Relaxed structures from a DFT study of a Si vacancy near the interface of SiO2 on the polar faces of 4H-SiC (model 3)

They can include metastable forms and reference structures, such as a clean host or a free molecule. Learned potentials proposed many of the starting structures, and made any amorphous part.

A periodic cell (C91H8O62Si118, charge -4), relaxed in r2SCAN:
279
Lattice="11.0972 0 0 -0.4268 11.089 0 -0.2774 0.1456 26.3739" pbc="T T T"
C 4.124 4.494 0.585
C 3.279 7.483 0.555
C 0.044 0.05 0.729
C 8.038 0.79 0.651
C 5.033 1.525 0.678
C 1.963 2.183 0.733
C 10.135 3.011 0.707
C 7.138 3.765 0.653
C 1.158 5.219 0.721
C 6.318 6.708 0.736
C 5.516 9.645 0.651
C 9.302 5.966 0.765
C 0.338 8.172 0.769
C 8.518 8.98 0.797
C 2.422 10.409 0.82
Si 3.719 2.751 1.226
Si 9.778 1.264 1.266
Si 6.742 2.027 1.298
Si 0.731 3.497 1.325
Si 8.853 4.242 1.308
Si 5.853 4.982 1.292
Si 2.869 5.739 1.251
Si 8.035 7.202 1.33
Si 5.017 7.939 1.282
Si 4.196 10.884 1.272
Si -0.1 6.454 1.354
Si 2.036 8.655 1.358
Si 10.235 9.443 1.397
Si 7.181 10.184 1.353
Si 1.631 0.543 1.607
C 3.727 2.759 3.143
C 9.736 1.274 3.179
C 6.732 2.02 3.176
C 0.752 3.496 3.208
C 8.86 4.235 3.191
C 5.863 4.978 3.171
C 2.889 5.729 3.154
C -0.093 6.457 3.228
C 8.023 7.214 3.205
C 5.014 7.939 3.171
C 2.045 8.663 3.236
C 7.171 10.161 3.215
C 4.174 10.886 3.175
C 10.183 9.423 3.262
C 1.62 0.541 3.388
Si 6.306 0.296 3.841
Si 8.445 2.508 3.83
Si 5.441 3.254 3.815
Si 2.464 3.999 3.825
Si 7.581 5.473 3.83
Si 4.588 6.213 3.824
Si 6.73 8.43 3.838
Si 3.35 1.046 3.882
Si 0.318 1.791 3.903
Si 10.571 4.734 3.856
Si 1.615 6.942 3.866
Si 9.732 7.693 3.875
Si 3.748 9.166 3.852
Si 0.773 9.885 3.94
Si 8.885 10.65 3.867
C 6.307 0.291 5.719
C 8.445 2.509 5.712
C 5.448 3.253 5.699
C 2.469 3.998 5.713
C 10.58 4.736 5.735
C 7.584 5.473 5.71
C 4.592 6.214 5.707
C 1.617 6.949 5.743
C 6.729 8.425 5.716
C 3.745 9.17 5.732
C 8.875 10.644 5.744
C 3.335 1.043 5.753
C 0.329 1.785 5.768
C 9.727 7.692 5.751
C 0.766 9.901 5.798
Si 1.618 0.552 6.419
Si 9.721 1.282 6.388
Si 6.731 2.02 6.352
Si 3.747 2.771 6.381
Si 0.766 3.511 6.398
Si 8.871 4.241 6.36
Si 5.871 4.981 6.353
Si 2.893 5.718 6.385
Si -0.088 6.461 6.397
Si 8.014 7.197 6.37
Si 5.022 7.934 6.37
Si 2.045 8.669 6.413
Si 10.15 9.413 6.419
Si 7.162 10.145 6.373
Si 4.176 10.89 6.387
C 9.725 1.276 8.24
C 6.729 2.015 8.209
C 3.739 2.768 8.24
C 8.877 4.246 8.216
C 5.868 4.982 8.216
C 8.019 7.2 8.233
C 5.02 7.934 8.233
C 7.161 10.137 8.241
C 4.165 10.886 8.245
C 1.613 0.554 8.291
C 0.769 3.509 8.263
C 2.888 5.723 8.252
C -0.084 6.47 8.265
C 2.036 8.677 8.276
C 10.15 9.417 8.29
Si 7.162 3.749 8.842
Si 10.997 0.058 8.947
Si 8.018 0.78 8.869
Si 5.01 1.53 8.889
Si 10.153 3.001 8.895
Si 4.155 4.484 8.914
Si 1.186 5.23 8.945
Si 9.305 5.974 8.891
Si 6.311 6.709 8.873
Si 3.314 7.446 8.924
Si 8.447 8.912 8.929
Si 5.445 9.658 8.898
Si 2.462 10.399 8.938
Si 2.048 2.286 8.963
Si 0.337 8.19 8.96
C 8.016 0.762 10.717
C 5.003 1.527 10.733
C 10.153 2.991 10.736
C 7.165 3.75 10.684
C 6.319 6.714 10.731
C -0.11 0.064 10.834
C 2.052 2.291 10.841
C 4.147 4.49 10.77
C 1.177 5.235 10.81
C 9.317 5.979 10.752
C 3.307 7.452 10.779
C 8.456 8.901 10.822
C 5.442 9.656 10.766
C 2.452 10.403 10.816
C 0.339 8.203 10.857
Si 6.725 2.01 11.285
Si 8.889 4.235 11.329
Si 5.865 4.978 11.315
Si 9.677 1.304 11.449
Si 8.024 7.148 11.445
Si 5.016 7.919 11.397
Si 7.155 10.14 11.393
Si 4.162 10.905 11.429
Si 1.611 0.575 11.471
Si 0.758 3.516 11.535
Si 2.873 5.712 11.521
Si -0.078 6.458 11.483
Si 2.06 8.681 11.516
Si 10.155 9.436 11.522
Si 3.764 2.792 11.571
C 6.762 1.978 13.079
C 8.884 4.267 13.132
C 5.854 4.986 13.112
C 1.599 0.595 13.327
C 0.595 3.487 13.31
C 2.898 5.848 13.301
C 5.051 7.89 13.255
C 7.139 10.11 13.256
C 4.163 10.87 13.319
C 9.618 1.283 13.353
C 3.933 2.699 13.383
C -0.077 6.476 13.365
C 8.026 7.11 13.354
C 2.058 8.718 13.454
C 10.15 9.457 13.462
Si 6.304 0.335 13.756
Si 8.298 2.655 13.847
Si 5.618 3.267 13.836
Si 4.571 6.118 13.809
Si 6.74 8.351 13.825
Si 3.33 1.124 13.942
Si 0.258 1.842 13.87
Si 10.549 4.721 13.92
Si 7.52 5.245 13.881
Si 1.664 6.917 14.009
Si 9.725 7.666 14.002
Si 3.843 9.141 13.954
Si 0.81 9.998 14.049
Si 8.779 10.668 13.979
C 7.143 3.705 15.091
O 6.415 0.527 15.387
O 4.834 5.972 15.444
O 0.025 1.642 15.479
O 10.175 4.878 15.53
H 9.696 7.669 15.483
O 6.705 8.258 15.46
O 3.231 0.979 15.601
O 4.201 9.103 15.605
O 8.439 10.642 15.626
O 1.661 7.028 15.695
O 0.992 10.17 15.714
H 7.162 3.701 16.175
Si 7.084 11.056 16.422
Si 5.531 8.708 16.475
Si 2.26 0.171 16.602
O 1.15 3.805 16.57
Si 0.479 2.381 16.835
Si 4.689 6.021 17.023
Si 10.693 4.616 17.075
Si 1.805 6.606 17.242
O 6.275 9.918 17.282
O 7.89 1.15 17.447
O 1.349 1.183 17.526
O 3.184 5.819 17.52
O 5.215 7.495 17.508
O 10.306 3.05 17.651
O 5.521 4.838 17.76
O 0.557 5.785 17.797
O 2.746 10.576 17.773
O 9.379 5.42 17.947
O 1.848 7.824 18.361
Si 7.634 1.658 18.917
O 7.072 3.166 19.022
Si 5.761 4.102 19.158
Si 9.71 6.223 19.288
O 10.521 7.667 19.428
Si 2.612 10.524 19.367
O 4.513 3.17 19.64
Si 0.942 8.194 19.646
O 6.547 0.69 19.683
O 9.007 1.531 19.776
O 1.209 9.806 19.817
O 8.252 6.647 19.931
O 3.875 9.609 19.878
O 3.116 0.913 20.074
O 6.016 5.225 20.302
O 10.461 5.197 20.356
O 5.959 7.883 20.467
Si 3.892 2.164 20.746
Si 6.856 6.55 20.69
Si 4.827 8.92 20.978
O 1.41 7.607 21.122
Si 6.308 0.592 21.282
Si 9.069 1.674 21.363
O 5.064 1.539 21.689
O 5.606 10.147 21.733
O 2.959 3.022 21.758
O 9.432 3.175 21.792
Si 10.379 4.487 21.776
O 10.16 0.667 22.005
O 7.636 1.205 21.994
O 3.879 8.093 21.999
O 2.829 5.675 22.076
Si 2.515 7.262 22.236
O 7.174 6.393 22.294
O 0.716 4.109 22.417
Si 2.314 4.234 22.596
O 9.681 5.497 22.82
O 8.75 9.642 23.239
Si 8.277 5.992 23.384
Si 9.515 11.059 23.431
O 2.061 7.59 23.808
O -0.115 11.005 24.107
O 2.704 4.186 24.193
O 8.69 7.277 24.264
Si 8.076 8.734 24.398
O 9.051 0.826 24.464
O 7.719 4.951 24.468
O 6.47 8.619 24.506
O 7.183 2.442 24.644
O 5.267 4.086 24.598
O 5.976 11.108 24.649
O 4.104 6.391 24.739
O 3.984 9.105 24.657
Si 3.19 7.721 25.016
Si 3.917 4.809 25.094
Si 7.609 0.997 25.178
Si 6.759 3.881 25.178
Si 5.402 9.676 25.176
Si 0.828 0.386 25.555
O 1.366 1.962 25.682
O 8.561 9.423 25.769
O 1.757 10.548 25.766
H 4.761 1.655 25.953
H 9.893 3.179 25.983
H 0.825 5.357 25.997
H 6.064 6.849 26.015
H 0.058 8.33 26.045
H 9.058 6.126 26.051

A periodic cell (C91H8O62Si118, charge +2), relaxed in r2SCAN:
279
Lattice="11.0972 0 0 -0.4268 11.089 0 -0.2774 0.1456 26.3739" pbc="T T T"
C 4.125 4.494 0.588
C 3.273 7.487 0.589
C 0.04 0.054 0.748
C 8.034 0.787 0.667
C 5.032 1.527 0.694
C 1.96 2.185 0.749
C 10.131 3.013 0.726
C 7.143 3.767 0.665
C 1.155 5.222 0.74
C 5.509 9.645 0.673
C 9.299 5.97 0.79
C 6.313 6.711 0.756
C 0.335 8.176 0.791
C 8.51 8.982 0.819
C 2.418 10.412 0.844
Si 3.718 2.753 1.223
Si 9.773 1.264 1.267
Si 6.741 2.03 1.298
Si 0.727 3.498 1.329
Si 8.852 4.245 1.314
Si 5.852 4.982 1.289
Si 2.868 5.739 1.253
Si 8.03 7.206 1.339
Si 5.012 7.943 1.295
Si 4.192 10.886 1.276
Si -0.103 6.459 1.361
Si 2.03 8.66 1.372
Si 10.23 9.448 1.402
Si 7.174 10.185 1.363
Si 1.626 0.546 1.618
C 9.73 1.278 3.201
C 6.728 2.025 3.195
C 3.724 2.764 3.162
C 0.748 3.501 3.229
C 8.857 4.239 3.214
C 5.86 4.982 3.188
C 2.886 5.732 3.174
C 8.017 7.22 3.23
C 5.01 7.945 3.198
C 7.166 10.166 3.241
C 4.171 10.891 3.199
C -0.096 6.462 3.251
C 2.04 8.669 3.264
C 10.177 9.428 3.286
C 1.615 0.546 3.412
Si 6.302 0.302 3.842
Si 8.44 2.512 3.828
Si 5.438 3.259 3.809
Si 2.46 4.004 3.818
Si 7.578 5.478 3.826
Si 4.585 6.218 3.822
Si 6.724 8.436 3.843
Si 3.346 1.051 3.878
Si 0.311 1.795 3.901
Si 10.567 4.739 3.852
Si 1.612 6.947 3.864
Si 9.727 7.699 3.873
Si 3.744 9.173 3.856
Si 0.768 9.889 3.942
Si 8.879 10.655 3.868
C 6.3 0.299 5.747
C 8.437 2.516 5.738
C 5.443 3.261 5.721
C 2.464 4.005 5.734
C 7.581 5.481 5.731
C 4.589 6.223 5.731
C 6.723 8.434 5.747
C 3.33 1.049 5.775
C 0.321 1.791 5.792
C 10.574 4.743 5.757
C 1.613 6.956 5.767
C 9.723 7.699 5.775
C 3.741 9.179 5.761
C 0.762 9.907 5.825
C 8.868 10.65 5.771
Si 6.723 2.027 6.345
Si 8.864 4.248 6.346
Si 5.871 4.991 6.336
Si 1.614 0.558 6.402
Si 9.711 1.287 6.378
Si 3.743 2.777 6.36
Si 0.76 3.518 6.374
Si 2.889 5.727 6.366
Si -0.092 6.468 6.383
Si 8.01 7.206 6.361
Si 5.016 7.944 6.368
Si 2.043 8.676 6.407
Si 10.144 9.419 6.409
Si 7.154 10.154 6.37
Si 4.171 10.899 6.382
C 6.718 2.026 8.242
C 8.872 4.255 8.242
C 5.872 4.997 8.232
C 1.607 0.561 8.319
C 9.713 1.283 8.268
C 3.734 2.778 8.258
C 0.761 3.517 8.284
C 2.885 5.731 8.272
C -0.085 6.477 8.292
C 8.017 7.211 8.257
C 5.012 7.947 8.271
C 2.036 8.683 8.311
C 10.146 9.424 8.315
C 7.151 10.149 8.275
C 4.158 10.9 8.28
Si 7.156 3.76 8.827
Si 10.988 0.063 8.928
Si 8.003 0.791 8.866
Si 5.002 1.541 8.876
Si 2.043 2.291 8.912
Si 10.14 3.007 8.856
Si 4.167 4.498 8.862
Si 1.187 5.241 8.905
Si 9.3 5.987 8.875
Si 6.311 6.726 8.863
Si 3.311 7.449 8.917
Si 0.333 8.2 8.945
Si 8.439 8.925 8.919
Si 5.437 9.673 8.9
Si 2.46 10.406 8.931
C 7.165 3.764 10.704
C 4.177 4.504 10.75
C 7.993 0.786 10.758
C 4.985 1.55 10.774
C 10.14 2.997 10.757
C 9.321 5.99 10.775
C 6.322 6.74 10.753
C 3.304 7.442 10.835
C 8.447 8.922 10.847
C 5.424 9.683 10.81
C 10.981 0.072 10.858
C 2.043 2.306 10.869
C 1.191 5.231 10.851
C 0.339 8.206 10.884
C 2.448 10.41 10.854
Si 6.709 2.039 11.294
Si 0.721 3.512 11.329
Si 8.871 4.26 11.3
Si 5.892 5.009 11.291
Si 1.603 0.566 11.443
Si 9.659 1.293 11.419
Si 2.93 5.696 11.448
Si 8.026 7.176 11.434
Si 5.021 7.943 11.397
Si 7.143 10.156 11.404
Si 4.148 10.93 11.448
Si 3.782 2.829 11.461
Si -0.081 6.474 11.457
Si 2.055 8.681 11.511
Si 10.143 9.435 11.505
C 6.688 2.029 13.119
C 8.905 4.258 13.136
C 5.901 5.028 13.113
O 0.454 3.442 13.185
C 1.586 0.646 13.345
C 5.023 7.927 13.282
C 7.124 10.146 13.291
C 9.608 1.322 13.391
C 2.958 5.528 13.394
C -0.024 6.423 13.385
C 8.045 7.134 13.377
C 4.126 10.987 13.385
C 3.726 3.002 13.459
C 2.087 8.669 13.477
C 10.155 9.453 13.473
Si 6.301 0.374 13.827
Si 0.223 1.803 13.801
Si 8.257 2.678 13.884
Si 5.678 3.38 13.91
Si 10.473 4.758 13.881
Si 7.558 5.308 13.889
Si 4.698 6.176 13.866
Si 6.747 8.382 13.864
Si 3.283 1.197 14.035
C 2.98 4.171 14.035
Si 9.74 7.669 14.025
Si 3.843 9.201 14.016
Si 0.797 9.961 14.043
Si 8.775 10.657 14.007
Si 1.693 6.878 14.089
C 7.185 3.785 15.132
O 6.485 0.611 15.44
O 0.227 2.145 15.401
O 10.316 4.691 15.511
O 4.921 6.004 15.475
H 9.749 7.621 15.507
O 6.725 8.299 15.488
O 4.234 9.176 15.644
O 3.091 1.075 15.681
O 1.677 6.962 15.736
O 0.96 10.158 15.696
O 8.513 10.723 15.656
H 7.17 3.779 16.217
Si 5.572 8.771 16.529
Si 7.147 11.123 16.488
Si 1.815 11.17 16.635
Si 0.162 2.058 16.947
Si 10.486 4.776 17.12
Si 4.811 6.052 17.083
Si 1.869 6.453 17.27
O 6.331 9.98 17.306
O 1.098 0.967 17.543
O 8.042 1.203 17.488
O 0.87 5.205 17.503
O 3.301 5.807 17.528
O 5.262 7.549 17.533
O 10.442 3.183 17.66
O 5.646 4.872 17.781
O 2.717 10.562 17.791
O 9.445 5.695 17.91
O 1.643 7.578 18.399
Si 7.671 1.669 18.988
O 7.108 3.18 19.009
Si 5.763 4.072 19.19
Si 2.613 10.495 19.422
O 4.507 3.102 19.528
Si 9.588 6.292 19.452
O 10.431 7.679 19.512
O 6.59 0.669 19.666
Si 0.882 8.133 19.737
O 9.068 1.602 19.803
O 1.209 9.731 19.762
O 8.097 6.591 19.939
O 3.886 9.597 19.856
O 3.058 0.913 20.031
O 10.369 5.124 20.277
O 5.932 5.156 20.37
O 5.85 7.815 20.522
Si 3.871 2.164 20.71
Si 6.734 6.495 20.802
Si 4.788 8.922 21.033
O 1.341 7.565 21.181
Si 6.313 0.588 21.282
Si 9.091 1.684 21.422
O 5.043 1.52 21.62
O 2.959 3.072 21.674
O 5.615 10.145 21.718
Si 10.379 4.502 21.786
O 9.457 3.182 21.851
O 10.148 0.634 22.019
O 7.621 1.244 21.97
O 3.772 8.191 22.035
O 2.866 5.715 22.082
Si 2.475 7.273 22.312
O 0.744 4.184 22.358
O 7.121 6.345 22.363
Si 2.347 4.264 22.583
O 9.673 5.603 22.71
O 8.738 9.621 23.26
Si 8.287 5.977 23.418
Si 9.507 11.034 23.463
O 2.009 7.592 23.863
O -0.12 10.997 24.125
O 2.748 4.166 24.163
O 8.663 7.258 24.305
Si 8.055 8.723 24.424
O 9.031 0.83 24.459
O 7.85 4.852 24.464
O 6.448 8.599 24.521
O 5.321 4.184 24.589
O 7.115 2.41 24.66
O 3.958 9.111 24.683
O 5.97 11.086 24.654
O 4.069 6.412 24.751
Si 3.934 4.825 25.089
Si 3.163 7.736 25.056
Si 7.592 0.982 25.187
Si 6.787 3.876 25.182
Si 5.386 9.665 25.189
Si 0.83 0.388 25.567
O 1.366 1.965 25.702
O 8.542 9.425 25.79
O 1.753 10.545 25.793
H 4.761 1.653 25.968
H 9.888 3.182 26.001
H 0.821 5.362 26.015
H 6.054 6.86 26.034
H 9.056 6.131 26.074
H 0.058 8.335 26.067

A periodic cell (C91H8O62Si118), relaxed in r2SCAN:
279
Lattice="11.0972 0 0 -0.4268 11.089 0 -0.2774 0.1456 26.3739" pbc="T T T"
C 4.121 4.497 0.594
C 3.277 7.487 0.578
C 0.042 0.055 0.744
C 8.036 0.792 0.665
C 5.032 1.529 0.693
C 1.961 2.186 0.748
C 10.133 3.016 0.722
C 7.136 3.769 0.664
C 1.156 5.225 0.738
C 5.511 9.649 0.668
C 9.3 5.972 0.782
C 6.315 6.713 0.753
C 0.337 8.177 0.786
C 8.514 8.983 0.815
C 2.42 10.414 0.838
Si 3.719 2.756 1.227
Si 9.775 1.266 1.267
Si 6.742 2.032 1.3
Si 0.729 3.501 1.328
Si 8.85 4.246 1.309
Si 5.85 4.984 1.291
Si 2.869 5.743 1.255
Si 8.031 7.207 1.337
Si 5.014 7.945 1.29
Si 4.194 10.888 1.275
Si -0.102 6.461 1.358
Si 2.034 8.66 1.366
Si 10.233 9.45 1.401
Si 7.178 10.187 1.359
Si 1.628 0.547 1.615
C 9.735 1.28 3.197
C 6.733 2.026 3.193
C 3.728 2.765 3.161
C 0.752 3.503 3.225
C 8.86 4.241 3.207
C 5.863 4.984 3.187
C 2.889 5.735 3.172
C -0.093 6.464 3.245
C 8.022 7.221 3.225
C 5.015 7.946 3.192
C 7.171 10.167 3.235
C 4.175 10.893 3.195
C 2.045 8.671 3.257
C 10.182 9.43 3.281
C 1.619 0.548 3.407
Si 6.307 0.303 3.844
Si 8.445 2.514 3.83
Si 5.442 3.26 3.813
Si 2.464 4.006 3.821
Si 7.582 5.48 3.828
Si 4.589 6.221 3.824
Si 6.729 8.438 3.843
Si 3.35 1.052 3.881
Si 0.317 1.797 3.902
Si 10.57 4.741 3.853
Si 1.616 6.949 3.865
Si 9.732 7.701 3.875
Si 3.749 9.174 3.856
Si 0.773 9.891 3.942
Si 8.884 10.657 3.869
C 6.308 0.3 5.742
C 8.445 2.517 5.734
C 5.45 3.262 5.718
C 2.47 4.006 5.73
C 7.589 5.482 5.727
C 4.595 6.224 5.726
C 6.731 8.435 5.741
C 3.336 1.05 5.771
C 0.328 1.792 5.787
C 10.581 4.745 5.752
C 1.619 6.958 5.761
C 9.73 7.701 5.77
C 3.747 9.18 5.755
C 0.768 9.909 5.819
C 8.875 10.652 5.766
Si 5.878 4.992 6.341
Si 1.62 0.559 6.409
Si 9.719 1.289 6.384
Si 6.732 2.028 6.35
Si 3.749 2.778 6.366
Si 0.766 3.519 6.38
Si 8.872 4.25 6.352
Si 2.895 5.728 6.37
Si -0.085 6.47 6.389
Si 8.018 7.207 6.366
Si 5.024 7.945 6.37
Si 2.049 8.678 6.41
Si 10.152 9.421 6.415
Si 7.163 10.156 6.376
Si 4.178 10.9 6.386
C 6.731 2.026 8.236
C 8.882 4.255 8.238
C 5.882 4.997 8.226
C 1.615 0.563 8.312
C 9.724 1.284 8.264
C 3.743 2.778 8.252
C 0.769 3.518 8.276
C 2.893 5.732 8.264
C -0.077 6.479 8.287
C 8.027 7.212 8.253
C 5.022 7.946 8.261
C 2.043 8.685 8.302
C 10.155 9.427 8.311
C 7.163 10.151 8.271
C 4.167 10.9 8.271
Si 7.167 3.76 8.836
Si 10.998 0.065 8.943
Si 8.017 0.793 8.879
Si 5.015 1.542 8.88
Si 2.05 2.294 8.923
Si 10.15 3.006 8.87
Si 4.176 4.499 8.867
Si 1.195 5.24 8.913
Si 9.31 5.986 8.885
Si 6.321 6.726 8.868
Si 3.319 7.452 8.919
Si 8.452 8.925 8.928
Si 5.447 9.672 8.901
Si 2.466 10.408 8.935
Si 0.341 8.203 8.954
C 7.178 3.763 10.702
C 4.189 4.505 10.743
C 6.335 6.738 10.748
C 8.014 0.788 10.761
C 5.004 1.548 10.763
C 10.152 2.994 10.757
C 1.199 5.231 10.836
C 9.332 5.988 10.774
C 3.313 7.447 10.821
C 8.462 8.921 10.843
C 5.437 9.679 10.793
C 2.455 10.413 10.84
C -0.104 0.074 10.859
C 2.051 2.311 10.856
C 0.347 8.21 10.879
Si 6.726 2.038 11.307
Si 8.886 4.255 11.319
Si 5.903 5.006 11.3
Si 0.729 3.515 11.362
Si 2.934 5.7 11.446
Si 8.04 7.177 11.446
Si 5.031 7.941 11.396
Si 7.154 10.154 11.404
Si 4.158 10.925 11.44
Si 1.615 0.574 11.461
Si 9.681 1.294 11.463
Si 3.791 2.824 11.462
Si -0.066 6.476 11.465
Si 2.063 8.686 11.518
Si 10.157 9.443 11.531
C 6.715 2.026 13.127
O 0.48 3.474 13.136
C 8.926 4.253 13.146
C 5.92 5.024 13.114
C 1.608 0.658 13.334
C 5.034 7.922 13.269
C 7.134 10.142 13.27
C 4.137 10.975 13.344
C 9.646 1.324 13.426
C 3.749 2.998 13.434
C 2.972 5.532 13.375
C -0.008 6.428 13.373
C 8.061 7.136 13.378
C 2.094 8.672 13.465
C 10.17 9.463 13.489
Si 6.3 0.36 13.804
Si 0.276 1.837 13.914
Si 8.293 2.667 13.919
Si 5.697 3.373 13.923
Si 10.504 4.754 13.903
Si 7.579 5.301 13.898
Si 4.71 6.171 13.866
Si 6.756 8.382 13.865
Si 3.307 1.197 14.031
C 3.058 4.183 14.028
Si 9.763 7.674 14.031
Si 3.843 9.197 14.004
Si 8.771 10.659 14.047
Si 1.708 6.881 14.085
Si 0.824 9.997 14.076
C 7.195 3.786 15.138
O 6.398 0.563 15.414
O 0.434 2.31 15.41
O 10.331 4.768 15.505
O 4.938 5.99 15.47
H 9.766 7.618 15.509
O 6.697 8.261 15.483
O 3.224 1.059 15.649
O 4.215 9.127 15.626
O 8.352 10.584 15.646
O 1.699 6.959 15.724
O 1.03 10.22 15.694
H 7.199 3.776 16.222
Si 5.541 8.732 16.524
Si 7.053 11.103 16.489
Si 2.231 0.243 16.663
Si 10.785 1.639 16.863
Si 10.517 4.635 17.136
Si 4.799 6.016 17.076
Si 1.858 6.436 17.262
O 6.257 9.946 17.316
O 1.202 1.159 17.483
O 7.743 1.243 17.476
O 0.848 5.24 17.536
O 3.292 5.78 17.511
O 5.253 7.509 17.536
O 10.423 3.123 17.612
O 5.628 4.835 17.788
O 2.744 10.62 17.774
O 9.461 5.631 17.897
O 1.696 7.59 18.387
Si 7.565 1.661 18.998
O 7.07 3.194 19.142
Si 5.729 4.095 19.228
Si 9.606 6.266 19.39
Si 2.599 10.518 19.379
O 10.452 7.66 19.47
O 4.469 3.146 19.606
O 6.483 0.681 19.721
Si 0.892 8.144 19.691
O 1.201 9.742 19.738
O 8.973 1.511 19.783
O 8.119 6.596 19.913
O 3.852 9.586 19.855
O 3.078 0.895 20.093
O 10.374 5.149 20.305
O 5.888 5.241 20.358
O 5.901 7.898 20.503
Si 3.846 2.166 20.754
Si 6.75 6.549 20.757
Si 4.77 8.937 21.016
O 1.342 7.591 21.162
Si 6.258 0.604 21.333
Si 9.048 1.652 21.383
O 5.025 1.575 21.706
O 2.91 3.043 21.733
O 9.411 3.159 21.793
Si 10.341 4.475 21.772
O 5.528 10.165 21.774
O 10.141 0.647 22.009
O 7.607 1.201 22.008
O 3.802 8.124 22.016
O 2.806 5.69 22.087
O 7.124 6.399 22.332
Si 2.465 7.264 22.279
O 0.686 4.146 22.4
Si 2.287 4.246 22.601
O 9.636 5.534 22.751
O 8.747 9.632 23.258
Si 8.256 5.994 23.4
Si 9.512 11.05 23.446
O 2.023 7.591 23.848
O -0.116 11.009 24.117
O 2.693 4.184 24.192
O 8.679 7.268 24.286
Si 8.071 8.729 24.417
O 9.047 0.824 24.475
O 7.744 4.925 24.475
O 6.464 8.613 24.528
O 5.267 4.106 24.605
O 7.162 2.433 24.658
O 3.972 9.106 24.676
O 5.971 11.104 24.662
O 4.084 6.397 24.751
Si 3.175 7.727 25.034
Si 3.907 4.812 25.091
Si 7.604 0.993 25.183
Si 6.755 3.878 25.181
Si 5.394 9.674 25.183
Si 0.83 0.392 25.56
O 1.368 1.967 25.701
O 8.561 9.42 25.789
O 1.756 10.55 25.787
H 4.762 1.657 25.968
H 9.89 3.183 25.997
H 0.825 5.363 26.012
H 6.058 6.858 26.032
H 9.054 6.136 26.066
H 0.058 8.336 26.062
